DFT (r2SCAN) predicts that Ca3NiGa3 in P-1 has a lattice constant a of 4.184 Å, a lattice constant b of 5.930 Å and a lattice constant c of 13.99 Å.